| Formula | Case | Functional | Remark | Result |
|---|---|---|---|---|
| LaLuO3 crystallized in a perovskite lattice | (111) film at 0% biaxial strain, space group Pnma, pseudocubic axes a ≤ b ≤ c, single domain at 0 K and fixed strain | DFT (PBEsol) | not checked against measurements | large-signal out-of-plane permittivity over ±1 MV/cm 32.2; field-induced polarization perpendicular to the film at 1 MV/cm 2.77 μC/cm²; volumetric energy storage density (ESD) at 1 MV/cm applied across the film thickness 1.38 J/cm³ |
| perovskite CaTiO3 supercell of 8 formula units with 2 Ti replaced by In and 1 O removed | stress-free P1 cell, most stable ordering found, pseudocubic frame with a ≤ b ≤ c, single-domain state at 0 K, strain held fixed | r2SCAN+rVV10 with PBEsol's Born charges and ε∞ | this method missed its lab check; the cell is polar, so this may be a frozen ferroelectric's response; r2SCAN+rVV10 overestimates undoped CaTiO3's permittivity | a-axis large-signal dielectric constant κ for a ±1 MV/cm field swing 84.2; field-induced polarization along a at 1 MV/cm (stiffer sense) 5.03 μC/cm²; stored energy density at 1 MV/cm along a (stiffer field polarity) 2.30 J/cm³; P(1 MV/cm) − P(0) along a in the softer sense 9.69 μC/cm²; ESD at 1 MV/cm along a (softer bias polarity) 4.91 J/cm³ |
| 8-formula-unit perovskite BaZrO3 cell containing 1 Sc and 1 Nb in place of Zr atoms | lowest-energy configuration found, zero stress, SG C2/m, pseudocubic a ≤ b ≤ c, single-domain, 0 K, strain held fixed | DFT (PBEsol) | not checked against measurements | effective dielectric constant along the c axis over a ±1 MV/cm field range 75.4; induced dipole moment per unit volume along c in a 1 MV/cm field 6.59 μC/cm²; c-axis energy storage density (ESD) at 1 MV/cm 3.15 J/cm³ |
| a (110) superlattice of perovskite SrTiO3 and CaTiO3 | 3 and 1 cation planes in turn, stress-free, space group Pnc2, pseudocubic axes a ≤ b, single domain at 0 K and fixed strain | r2SCAN+rVV10 with PBEsol's Born charges and ε∞ | this method missed its lab check; the cell is polar, so this may be a frozen ferroelectric's response; omits the quantum motion that keeps real SrTiO3 non-polar | εr (E ⊥ layers, between ±1 MV/cm) 223; induced polarization perpendicular to the layers at E = 1 MV/cm 19.69 μC/cm²; stored energy density U at 1 MV/cm along the stacking direction 7.33 J/cm³ |